Calculated properties

Crystal  Space group  System  Functional  Remark  Result
P6_3mc GaN with a substitutional S_N concentration of 6.1×10²⁰ cm⁻³ (1.39% of N sites)  -  periodic dopants in charge state q = 0, undoped lattice parameters from r2SCAN, w/o SOC  LAK on r2SCAN geometries  the same calculation in HSE06 missed its lab check  optical band gap widening of the undoped host with the same number of electrons in the rigid-band model 1.049 eV; optical effective mass of the undoped host in the rigid-band approximation at the same electron concentration 0.373 m_e; unscreened free-carrier plasma energy from rigid filling of the undoped host's conduction bands to the same electron concentration 1.50 eV
Al2O3 glass  -  reaction Al-O + HCl → Al-Cl + H-O of one molecule with one Al-O bond, a single typical 1.77 Å bond between the attacked Al (bound to 5 O) and the leaving O (bound to 3 Al, angles to the bond 130° and 134°)  PBE0-D3(BJ) on r2SCAN+rVV10 geometries  the same calculation in r2SCAN+rVV10 missed its lab check on reaction energies; a learned potential made the glass; other bonds change too; the search is unsure in glasses with a metal; the molecule falls apart with no barrier; the attacked bond doesn't fully break; counted from a lower form of the glass  overall reaction energy from the free gas molecule and guest-free glass to the product (negative if downhill) 1.84 eV
non-crystalline Ga-Zn oxide of metal composition Ga:Zn = 5:1  -  O atom (neighbours Ga at 1.84 Å (which has 5 O), Ga at 1.85 Å (4 O), Ga at 1.94 Å (5 O), Ga at 2.30 Å (5 O)), undefected host, quenched structure no. 2  r²SCAN  not checked against measurements; a learned potential made the glass  initial-state chemical shift of the O 1s binding energy from its mean in the defect-free film -0.12 eV
NH2-covered Co/Si-terminated CoSi(100)  -  1.17 nm² of surface per periodic cell  r2SCAN+rVV10//rev-vdW-DF2  not checked against measurements; the surface itself rearranges; the slab's lower magnetic state isn't used  average formation energy per adsorbed species at 8.5 per square nanometre, relative to NH3 and H2 in the gas phase -0.52 eV; average formation energy per adsorbed species at 10.2 per square nanometre, relative to NH3 and H2 in the gas phase -0.43 eV; average formation energy per adsorbed species at 11.1 per square nanometre, relative to NH3 and H2 in the gas phase -0.33 eV
Pt adatom on freestanding monolayer 1T-SnS2  -  -  dielectric-dependent range-separated hybrid r2SCAN  the defect holds the carrier little better than the perfect sheet does; such values missed their lab check  charge-state transition level (1+/2+) referenced to the VBM 0.48 eV; charge-state transition level (1+/2+) under the CBM 3.11 eV; (+2/+1) charge transition level relative to the vacuum level -7.55 eV
rhombohedral ZnInGaO4  R3m  Au on the In site  HSE  spin-orbit coupling matters here, and is left out; less sure for a partly filled d or f shell; the host's gap may be too narrow  charge-state transition level (1-/0) referenced to the VBM 2.80 eV; charge-state transition level (1-/0) under the CBM 0.23 eV
gaseous Hf(NH2)(NMe2)3  -  name: amidotris(dimethylamido)hafnium  B2GP-PLYP-D3(BJ)//ωB97X-D3(BJ)  not checked against measurements; the ion is at best metastable  adiabatic electron affinity -0.75 eV; vertical detachment energy of the anion 0.33 eV
PdBi  P63/mmc  r2SCAN structure  GGA-PBEsol  -  ballistic conductance per unit area across the (0001) plane 0.714 ×10¹⁵ S/m²; ballistic conductance per unit area across the (10-10) plane 0.751 ×10¹⁵ S/m²; ballistic conductance per unit area across the (11-20) plane 0.775 ×10¹⁵ S/m²; ballistic conductance per unit area across the (10-11) plane 0.731 ×10¹⁵ S/m²
bare Ru(0001) slab  -  reaction HfCl4 → HfCl3* + Cl* at a full inhibitor layer of thiophene (bound by thiophene → C4H4S*; 2.5 per nm²), A = 1.57 nm², P = 10 Pa  transition-state theory on rev-vdW-DF2//r2SCAN+rVV10  not checked against measurements; an unconfirmed saddle; with estimated vibrations  Arrhenius activation energy at 250 °C, relative to the adsorbed state 0.24 eV; log10 of the first-order rate constant for reaction of the adsorbed species, in s⁻¹, at 250 °C 10.8; log k_b (base 10, backward reaction, s⁻¹) at 250 °C 10.7; log10 of the one-way (forward) rate per site in s⁻¹ at 250 °C, with no reverse reaction 4.1
fcc-Cu(111)/bcc-Mo(110) (7 ML)/fcc-Cu(111) junction  -  bottom-to-top order, 10:8:10 commensurate interface supercell (surface cells per layer), max. strain 1.1%, layer-to-layer twist of close-packed rows 6°, then 6°, top and bottom electrodes aligned  r²SCAN  an idealized interface  bottom Cu net Bader charge per unit interface area -2.2 e/nm²; areal Bader charge density of the Mo 4.5 e/nm²; areal Bader charge density of the top Cu -2.2 e/nm²
clean TiN(100) vs. a-SiO2 with 4.1 OH/nm²  -  initial uptake of (cyclopentadienyl)trimethoxohafnium with no inhibitor, precursor pressure at the surface 10 Pa  transition-state theory on rev-vdW-DF2//r2SCAN+rVV10 (no better than guessing on published processes)  this method missed its lab check on sticking probabilities; first steps on ideal surfaces, not a film's selectivity; one patch of a glass that a learned potential made; the slab has a lower form; this approach missed its lab check on selectivity; uptake on TiN(100) may be too high  log10 of the uptake rate on TiN(100) over that on SiO2 at 150 °C 0.0; log10 of the uptake rate on TiN(100) over that on SiO2 at 250 °C 0.3
gas-phase dissociative ionization e⁻ + Ru(dmbd)(CO)2 → Ru(CO)2⁺ + dmbd + 2 e⁻  -  dmbd: 2,3-dimethylbutadiene  B2GP-PLYP-D3(BJ)//ωB97X-D3(BJ)  not checked against measurements  thermodynamic threshold energy at 0 K 10.75 eV